Bi4Ru6O19 in P1 by r2SCAN → ρ_calc 8.00 g/cm3, energy above the convex hull of competing phases 77 meV/atom, cohesive energy 4.62 eV/atom
DyFeSi in P4/nmm, face: (0 0 1) by r2SCAN, with faces that a learned potential relaxed and DFT didn't → E_f (5 nm NP, from slabs relaxed by MLIP, not DFT) -0.331 eV/atom
Zr2Ge in I4/mcm by PBEsol → calculated VBM–CBM gap 0.00 eV
α-manganese sulfide by HSE06 → calculated VBM–CBM gap 2.87 eV